First-principles data

sigma-Ta2Al (space group P42/mnm) was studied in r2SCAN, where its minimum Ta–Ta interatomic distance equals 2.58 Å and its minimum Al–Al interatomic distance equals 2.68 Å. Within r2SCAN+rVV10, C$_{36}$H$_{28}$CuN$_{2}$O$_{2}$ (space group P-1) is found to have a shortest H–C distance of 1.08 Å, a shortest C–O distance of 1.29 Å, a shortest N–C distance of 1.31 Å, a minimum C–C interatomic distance of 1.36 Å and a shortest Cu–O distance of 1.90 Å. CsPuSnI6 (space group P312) was studied in r2SCAN+U, where its shortest Pu–I distance equals 3.12 Å, its shortest Sn–I distance equals 3.18 Å and its shortest Cs–I distance equals 3.87 Å. Ag$_{2}$Pd$_{8}$Fe (space group C2/m) was studied in r2SCAN, where its shortest Fe–Pd distance equals 2.69 Å, its minimum Pd–Pd interatomic distance equals 2.69 Å and its shortest Pd–Ag distance equals 2.79 Å. Cu$_{4}$(NH$_{3}$)(CN$_{2}$)$_{2}$ (space group P6$_{3}$mc) was studied in r2SCAN, where its shortest N–H distance equals 1.02 Å, its shortest C–N distance equals 1.18 Å and its shortest Cu–N distance equals 1.84 Å. Nb2PtSe4S2 (space group C2/m) was studied in r2SCAN+rVV10, where its shortest Pt–S distance equals 2.33 Å, its shortest Pt–Se distance equals 2.46 Å, its shortest Nb–S distance equals 2.50 Å and its shortest Nb–Se distance equals 2.61 Å. Zn$_{3}$Pt$_{2}$Pd (space group P4/mmm) was studied in r2SCAN, where its shortest Pd–Zn distance equals 2.64 Å and its shortest Pt–Zn distance equals 2.65 Å. Rb2Hg2PdI4 (space group I4/mmm) was studied in r2SCAN+rVV10, where its shortest Pd–I distance equals 2.69 Å, its shortest Hg–Pd distance equals 2.92 Å and its shortest Rb–I distance equals 3.74 Å.